Calculated properties

Compound, Space group, Case, Theory, Abbe number
orthorhombic calcium hafnate, -, "gap: HSE06, wavelength: 589, thickness: 500", "an independent-particle absorption spectrum (r²SCAN+rVV10, shifted to HSE06's gap)", 45.7
Hf(AsO4)Cl, "P4/nmm, no. 129", "gap: HSE06, wavelength: 589, thickness: 500", "an independent-particle absorption spectrum (r²SCAN, shifted to HSE06's gap)", 45.6
CsTaB2O6, "Amm2, no. 38", "gap: HSE06, wavelength: 589, thickness: 500", "an independent-particle absorption spectrum (r²SCAN, shifted to HSE06's gap)", 35.8
Tl2AgGaF6, R-3, "gap: HSE06, wavelength: 589, thickness: 500", "an independent-particle absorption spectrum (r²SCAN+rVV10, shifted to HSE06's gap)", 38.7
K3Au(N3)2, "P-3m1, no. 164", "gap: HSE06, wavelength: 589, thickness: 500", "an independent-particle absorption spectrum (r²SCAN+rVV10, shifted to HSE06's gap)", 6.8
AuBr, Cmcm, "gap: HSE06, wavelength: 589, thickness: 500", "an independent-particle absorption spectrum (r²SCAN+D4, shifted to HSE06's gap)", 15.1
vanadium dioxide (VO2), "P-62c, no. 190", "gap: HSE06, wavelength: 589, thickness: 500", "an independent-particle absorption spectrum (r²SCAN+U, shifted to HSE06's gap)", 6.1
Cs2KMoF6, "Fm-3m, no. 225", "gap: HSE06, wavelength: 589, thickness: 500", "an independent-particle absorption spectrum (r²SCAN, shifted to HSE06's gap)", 77.9
CsScHfO4, "P-1, no. 2", "gap: HSE06, wavelength: 589, thickness: 500", "an independent-particle absorption spectrum (r²SCAN, shifted to HSE06's gap)", 41.5
HgZn2Cl6, C2/m, "gap: HSE06, wavelength: 589, thickness: 500", "an independent-particle absorption spectrum (r²SCAN+rVV10, shifted to HSE06's gap)", 31.2
BaB2O3F2, "P31m, no. 157", "gap: HSE06, wavelength: 589, thickness: 500", "an independent-particle absorption spectrum (r²SCAN, shifted to HSE06's gap)", 96.7
HfTa2O6F2, "Cm, no. 8", "gap: HSE06, wavelength: 589, thickness: 500", "an independent-particle absorption spectrum (r²SCAN, shifted to HSE06's gap)", 35.5
Sr2ZnWO6, P21/c, "gap: HSE06, wavelength: 589, thickness: 500", "an independent-particle absorption spectrum (r²SCAN, shifted to HSE06's gap)", 27.7
Sr2WO4F2, "P-1, no. 2", "gap: HSE06, wavelength: 589, thickness: 500", "an independent-particle absorption spectrum (r²SCAN, shifted to HSE06's gap)", 45.9
Rb2NaMoF6, "Fm-3m, no. 225", "gap: HSE06, wavelength: 589, thickness: 500", "an independent-particle absorption spectrum (r²SCAN, shifted to HSE06's gap)", 85.0
Cs3TlMo2O8, P-3m1, "gap: HSE06, wavelength: 589, thickness: 500", "an independent-particle absorption spectrum (r²SCAN, shifted to HSE06's gap)", 32.6
LuBiO3, "Pnma, no. 62", "gap: HSE06, wavelength: 589, thickness: 500", "an independent-particle absorption spectrum (r²SCAN, shifted to HSE06's gap)", 22.2
beta-cadmium oxalate, -, "gap: HSE06, wavelength: 589, thickness: 500", "an independent-particle absorption spectrum (r²SCAN, shifted to HSE06's gap)", 45.7
GaGe2Br7, "P-1, no. 2", "gap: HSE06, wavelength: 589, thickness: 500", "an independent-particle absorption spectrum (r²SCAN+D4, shifted to HSE06's gap)", 15.6